Formula; Space group; Case; Method; M_tot per cell [Bohr magnetons]; Largest local spin magnetic moment μ_spin [Bohr magnetons]
ordered AgCd0.5Zn1.5GaS4; #1; Ti_Ga (site 2 of 2), 1 of 4 replaced; r2SCAN meta-GGA; 1; 0.806